G0W0@ωB97X-D3(BJ)//ωB97X-D3(BJ) gives gaseous Te(NH2)(NEt2) (name: amido(diethylamido)tellurium) a binding energy of the occupied level numbered 1 from the HOMO, degenerate sets counted once of 7.9 eV.